At the HSE06 level, Sc3PTe in P21/m (remark: doubtful: it includes the strain energy of another functional's geometry) shows a formation energy of -1.2 eV/atom.

At the PBEsol level, rhombohedral BaNiGe₂ in R3̄m, No. 166 shows a formation energy of -0.5 eV/atom.